Relaxed structures from a DFT study of the gas-phase abstraction Pt(CH3)2(cod) + F → Pt(cyclo[CH2CH2CHCHCH2CHCHCH])(CH3)2 + HF; cod: 1,5-cyclooctadiene

They can include metastable forms and fragments. Learned potentials proposed many of the starting structures.

The products' complex (10 C, 1 F, 18 H and 1 Pt atoms, doublet), relaxed in ωB97X-D3(BJ):
30
pbc="F F F"
Pt 0.371 0.237 -0.759
C 0.027 0.131 -2.78
H 0.541 -0.745 -3.212
H -1.047 0.043 -3.017
H 0.421 1.023 -3.294
C 2.261 0.877 -1.236
H 2.972 0.73 -0.405
H 2.209 1.959 -1.452
H 2.67 0.386 -2.132
C -1.797 0.246 -0.171
H -2.317 0.708 -1.016
C -1.456 -1.112 -0.327
H -1.736 -1.594 -1.27
C -0.875 -1.954 0.658
H 1.579 -1.685 -0.933
H -0.801 -3.022 0.438
C -0.106 -1.407 1.834
H 0.491 -2.219 2.273
H -0.773 -1.05 2.637
C 0.848 -0.298 1.396
H 1.9 -0.594 1.346
C 0.569 1.052 1.32
H 1.43 1.725 1.247
C -0.748 1.729 1.628
H -0.743 2.7 1.11
H -0.811 1.956 2.708
C -1.978 0.926 1.177
H -2.84 1.608 1.112
H -2.25 0.174 1.931
F 1.987 -2.532 -0.808

The reactants' complex (10 C, 1 F, 18 H and 1 Pt atoms, doublet), relaxed in ωB97X-D3(BJ):
30
pbc="F F F"
Pt 0.115 0.595 -0.828
C 1.553 0.888 -2.252
H 2.543 0.616 -1.851
H 1.575 1.945 -2.547
H 1.335 0.264 -3.135
C -1.068 1.824 -1.952
H -1.027 1.547 -3.017
H -2.118 1.784 -1.617
H -0.69 2.849 -1.827
C -1.644 -0.42 0.274
H -2.448 -0.291 -0.458
C -1.274 0.688 1.002
H -1.801 1.626 0.801
C -0.354 0.721 2.199
H -0.941 0.554 3.12
H 0.05 1.741 2.246
C 0.826 -0.27 2.146
H 0.527 -1.262 2.515
H 1.599 0.088 2.842
C 1.467 -0.419 0.777
H 2.385 0.152 0.61
C 1.124 -1.36 -0.164
H 1.83 -1.53 -0.984
C 0 -2.37 -0.061
H 0.364 -3.277 0.455
H -0.25 -2.686 -1.086
C -1.278 -1.854 0.627
H -1.194 -1.946 1.719
H -2.116 -2.505 0.336
F 0.909 2.305 0.109
